Crystal & System & Theory & Remark & Frozen-atom removal energy (to take neutral SiHF far away with every atom frozen) [eV] \\
\hline
H/Si(100)-(2×1) (1 H per dimer atom) + HF (0.8 nm⁻²) & recoil ejection of SiHF from the surface, whole SiHF group kicked along the outward surface normal, 2 Si–Si bonds to the surface, group's Si atom 1.34 Å below the topmost atom, 1.18 nm² cell, 0 K & PBEsol on r2SCAN geometries & the same calculation in r2SCAN missed its lab check on differences between elements' cohesive energies & 4.39 \\